Relaxed structures from a DFT study of the gas-phase reaction Hf(MeCp)2(CH3)2 + SiH3OSiOSiH3 → Hf(Si(CH3)(OSiH3)2)(MeCp)2(CH3); second reactant: a molecular model of a twofold Si, surface modeled: silica

They can include metastable forms and fragments. Learned potentials proposed many of the starting structures.

A free molecule (14 C, 26 H, 1 Hf, 2 O and 3 Si atoms, singlet), relaxed in ωB97X-D3(BJ):
46
pbc="F F F"
Hf 0.14 -0.486 -0.432
C 1.493 0.689 -1.799
H 2.475 0.903 -1.347
H 1.69 0.147 -2.743
H 1.039 1.655 -2.079
C -0.99 -0.11 -3.803
H -0.448 0.835 -3.943
H -1.856 -0.11 -4.485
H -0.327 -0.934 -4.104
C -1.454 -0.266 -2.383
C -1.712 -1.496 -1.713
H -1.593 -2.488 -2.149
C -2.229 -1.203 -0.419
H -2.543 -1.931 0.327
C -2.257 0.203 -0.272
H -2.615 0.755 0.595
C -1.769 0.776 -1.479
H -1.635 1.842 -1.661
C 2.712 -2.515 -1.753
H 3.379 -3.38 -1.613
H 2.035 -2.747 -2.589
H 3.329 -1.652 -2.041
C 1.948 -2.235 -0.489
C 2.309 -1.315 0.527
H 3.173 -0.652 0.5
C 1.347 -1.385 1.57
H 1.381 -0.841 2.512
C 0.375 -2.346 1.195
H -0.493 -2.64 1.784
C 0.742 -2.864 -0.077
H 0.209 -3.635 -0.633
C 1.841 2.196 1.804
H 1.748 3.033 2.516
H 2.496 1.434 2.256
H 2.334 2.571 0.893
Si 0.148 1.507 1.386
O -0.731 2.831 0.857
Si -1.867 3.715 1.625
H -1.329 4.389 2.837
H -3.019 2.862 2.038
H -2.368 4.748 0.681
O -0.547 1.159 2.876
Si -1.429 0.021 3.624
H -2.305 -0.713 2.667
H -2.285 0.654 4.658
H -0.546 -0.985 4.278
